DFT results

An O atom (bonded to 3 In and 1 Zn; 2.71 Å from the defect) at interstitial H (charge -1; as H on metal; nearest metals In at 1.7 Å, In at 1.9 Å, In at 2.7 Å, In at 2.8 Å and In at 3.4 Å) in indium zinc oxide (amorphous, 1 In per 1 Zn) was studied in LAK on r²SCAN geometries (remark: such values missed their lab check; a learned potential made the glass; usually not the lowest form at this charge), where its ¹⁷O QCC (C_Q) equals 1.39 MHz. Within HSE06 on r²SCAN geometries, an O atom (bonded to 1 In, 1 Ga and 1 Zn at 1.83 to 2.08 Å) in amorphous In-Ga-Zn-O (In:Ga:Zn = 1:3:2) (defect-free, quenched sample 7) (remark: such values missed their lab check; a learned potential made the glass) is found to have a ¹⁷O QCC (C_Q) of 5.20 MHz. An O atom (neighbours Zn at 1.92 Å (which has 4 O), In at 2.02 Å (4 O), In at 2.05 Å (5 O); 2.64 Å from the defect) at an O vacancy holding one H (charge +1; as H on metal; the missing O was bonded to 3 In and 1 Zn; nearest metals Zn at 2.1 Å, In at 2.1 Å, In at 2.6 Å, In at 3.1 Å and In at 3.2 Å) in indium zinc oxide (amorphous, 1 In per 2 Zn) was studied in LAK on r²SCAN geometries (remark: such values missed their lab check; a learned potential made the glass), where its ¹⁷O QCC (C_Q) equals 4.79 MHz and its electric field gradient asymmetry parameter equals 0.20. An O atom (bonded to 3 Ga; 2.73 Å from the defect) at interstitial H (charge -1; as H on metal; nearest metals Ga at 1.6 Å, Ga at 2.2 Å, Ga at 2.5 Å, Ga at 2.6 Å and Ga at 3.2 Å) in amorphous-phase Ga2O3 was studied in LAK on r²SCAN geometries (remark: such values missed their lab check; a learned potential made the glass; usually not the lowest form at this charge; includes a lasting rearrangement of the glass), where its ¹⁷O QCC (C_Q) equals 3.16 MHz.